GGA-PBEsol gives Rb2CoF4 (I4/mmm) (↑↓↑↓ spin stacking of (101) planes) a calculated energy gap of 0.0 eV.

HSE06 gives Zr3Hf3GeSi2 (P-62m) a calculated energy gap of 0.0 eV.

HSE06 predicts that Ba2Y2O5 (P4/mmm) has a calculated energy gap of 3.6 eV.

HSE06 gives V6MnCo (Cmmm) (pressurized to 10 GPa) a calculated energy gap of 0.0 eV.

HSE06+D3 gives SbN9 (R-3) (pressurized to 1 GPa) a calculated energy gap of 3.7 eV.

LDA gives Ba3Bi2O7 (I4/mmm) a calculated energy gap of 0.0 eV.

HSEsol gives CaLaAuGa (F-43m) a calculated energy gap of 0.0 eV.

GW (G0W0 from HSE06) gives ordered Y3Sc0.5Ga0.5N4 (P2/m) a calculated energy gap of 1.3 eV.

GGA-PBEsol gives ordered Zr1.5Ti1.5CN2 (Pmm2) (+1.2% strain applied along the [010] axis) a calculated energy gap of 0.0 eV.

HSE06 predicts that ordered Cs0.5Rb0.5CdSb0.5As0.5 (P4mm) has a calculated energy gap of 0.5 eV.

LDA predicts that a sheet of GeSb2Te4 (+1% uniaxial strain along a shortest lattice vector) has a calculated energy gap of 0.3 eV.

HSE06 predicts that La2NP (P4/nmm) (at 2 GPa) has a calculated energy gap of 0.4 eV.

vdW-DF-C09 predicts that SiBi4Se7 (P-3m1) has a calculated energy gap of 0.4 eV.

GGA-PBEsol predicts that ZrFe2Pd9 (P4/mmm) has a calculated energy gap of 0.0 eV.

HISS predicts that Mn8P2Sb5As (Cm) has a calculated energy gap of 0.0 eV.

HSE06 predicts that VMo5N3 (P3m1) has a calculated energy gap of 0.0 eV.

HSE06 gives Cu2HgAl2S5 (P1) (ordering with Cm symmetry, 37% of pairs unlike) (remark: doubtful) a calculated energy gap of 0.4 eV.

r²SCAN gives Sn4GeSi3 (Cm) a calculated energy gap of 0.0 eV.

HSE06 gives In4GeS3 (I4/mmm) (at 2 GPa) a calculated energy gap of 0.0 eV.

HSE06 gives InBiSSe2 (P3m1) a calculated energy gap of 1.3 eV.

GLLB-SC gives 2H-PbI2 (P-3m1) a calculated energy gap of 3.7 eV. As measured, PbI2 (P-3m1) has a band gap of 2.5 eV.

CAM-B3LYP predicts that C4Cl4S3 (P-1) (pressurized to 1.5 GPa) has a calculated energy gap of 5.9 eV.

GGA-PBEsol predicts that CdCoF5 (Immm) (↑↓↑↓ spin stacking of (001) planes) has a calculated energy gap of 0.0 eV.

r²SCAN predicts that V3N (P-6m2) (cell parameters taken from Mn3N) has a calculated energy gap of 0.0 eV. Experimentally, unstrained V3N (phase not stated) has a band gap of 0 eV (metallic, no gap).